We ran r2SCAN ΔSCF on r2SCAN+rVV10 geometries on an S atom (bonded to 2 Si of the surface) of adsorbed atomic S on hydrogen-passivated Si(111) surface with one H per outermost Si atom (surface concentration Γ = 0.87 nm⁻²) (remark: its lab check passed, but had no case like this; at best metastable, as a reacted form is lower; a bond of the surface opens) and found that its E_B(S 2p3/2) (adsorbate-free surface E_vac = 0, calibrated to one experimental line) is 166.27 eV.
When an S atom (bonded to H and C, and to Hf of the surface) of intact adsorbed EtSH on amorphous HfO2 with 6.7 F per nm² (coverage 0.84 per nm²) is calculated with r2SCAN ΔSCF on r2SCAN+rVV10 geometries (remark: its lab check passed, but had no case like this; one small patch, and a learned potential made the glass; the surface is metastable, as it has a lower form), the E_B(S 2p3/2) (adsorbate-free surface E_vac = 0, calibrated to one experimental line) is 169.60 eV.
When a surface S atom (bonded to 3 Zn, and to Hf of the adsorbate; 0.1 Å below the adsorbate-free surface's top heavy atom; one of 2 alike) beside intact adsorbed HfCl4 on bare zinc-blende ZnS(110) (coverage 0.82 per nm²) is calculated with r2SCAN ΔSCF on r2SCAN+rVV10 geometries (remark: its lab check passed, but had no case like this), the E_B(S 2p3/2) (adsorbate-free surface E_vac = 0, calibrated to one experimental line) is 167.16 eV, the binding energy offset of the sulfur 2p3/2 photoemission peak from the substrate's own peak is 0.08 eV, the initial-state component of the S 2p3/2 binding energy shift with respect to the substrate line is -0.06 eV and the core-hole screening contribution to the S 2p3/2 BE shift relative to the substrate signal is 0.14 eV.
When an S atom (bonded to H and C, and to Ta of the surface) of intact adsorbed MeSH on clean, distorted cubic TaN(100) surface (surface concentration Γ = 0.65 nm⁻²) is calculated with PBEsol ΔSCF on r2SCAN+rVV10 geometries (remark: its lab check passed, but had no case like this; the thin slab distorts; the surface is metastable, as it has a lower form; the slab is probably too thin, so it may be 0.4 eV off), the binding energy of the S 2p3/2 photoemission line (zero at the Fermi level, calibrated using one measured line) is 164.33 eV.
We ran HSE06 ΔSCF on r2SCAN+rVV10 geometries on an S atom (bonded to Si and Ge of the surface) of adsorbed atomic S on Si0.5Ge0.5(100)-(2×1), with one H on each dimer atom (coverage 0.82 per nm²) (remark: its lab check passed, but had no case like this; one random arrangement of the alloy; a bond of the surface opens) and found that its E_B(S 2p3/2) (adsorbate-free surface E_vac = 0, calibrated to one experimental line) is 166.28 eV.
We ran PBEsol ΔSCF on r2SCAN+rVV10 geometries on a surface S atom (bonded to H and Ge, and to Al of the adsorbate; 0.2 Å below the adsorbate-free surface's top heavy atom) beside the adsorbed product of the step S-H* + AlMe3 → S-AlMe2* + CH4 on SH/H-terminated Ge(100)-(2×1) (one of each per dimer, all SH on the same side of the dimer row) (surface concentration Γ = 0.78 nm⁻²) (remark: its lab check passed, but had no case like this; the product may have lower forms) and found that its E_B(S 2p3/2) (adsorbate-free surface E_vac = 0, calibrated to one experimental line) is 167.92 eV.
When an S atom (in SH; bonded to H, and to La of the surface; accepting 5 H bonds from O) of reacted H2S (split into SH (on La) and H (on O)) on hydroxyl-terminated hexagonal La2O3(0001) with a surface OH density of 10.0 nm⁻² (surface concentration Γ = 0.83 nm⁻²) is calculated with PBEsol ΔSCF on r2SCAN+rVV10 geometries (remark: its lab check passed, but had no case like this; one of several forms of this termination; the surface is metastable, as it has a lower form; other products may be lower; a little less sure, as it converged slowly), the E_B(S 2p3/2) (adsorbate-free surface E_vac = 0, calibrated to one experimental line) is 164.97 eV.